At the r²SCAN with half a core hole level, an O atom (neighbours Zn at 1.94 Å (which has 4 O), Zn at 2.05 Å (4 O), In at 2.11 Å (4 O), In at 2.41 Å (6 O)) in reduced-density amorphous InGaZnO₄ (ρ = 5.24 g cm⁻³) (defect-free, quenched sample 4, 1 eV broadening, energy scale calibrated to ZnO's measured peak) (remark: such values missed their lab check; a learned potential made the glass) shows an onset of the O K-edge absorption (where the cross-section reaches 0.25 Mb) of 531.41 eV, a centroid of the O K-edge absorption (over 528 to 548 eV) of 538.28 eV, a peak energy of the O K-edge absorption (1st of 2 peaks) of 536.6 eV and a peak energy of the O K-edge absorption (2nd of 2 peaks) of 542.9 eV.